First-principles data

PBE0-D3(BJ) gives gaseous SiH2(NMe2)2 a dipole moment μ of 0.87 D, a highest occupied molecular orbital (HOMO) energy of -6.24 eV, a calculated E_gap (HOMO-LUMO) of 6.02 eV, an E_ZPE of 479.2 kJ/mol, a standard molar entropy S°_m(298 K) of 412 J/(mol K) and a harmonic frequency of the strongest IR band of 2984 cm^-1.
ωB97X-D3(BJ) gives gaseous Ni(CH2CHCH2)(CH3O) a molecular dipole moment of 2.81 D.
ωB97X-D3(BJ) predicts that gaseous SiCl4 has a molecular dipole moment of 0.01 D.
scalar-relativistic r2SCAN predicts that the molybdenum–rhenium neutral-atom pair in isolation (lowest state found, positive when the dipole vector (− to +) points toward Re) has a dipole moment at a separation of 0.35 Å of -0.41 D, a dipole moment at a separation of 0.4 Å of -1.34 D, a dipole moment at a separation of 0.45 Å of 0.30 D, a dipole moment at a separation of 0.5 Å of -0.25 D, a dipole moment at a separation of 0.6 Å of -3.50 D and a dipole moment at a separation of 0.7 Å of -4.29 D.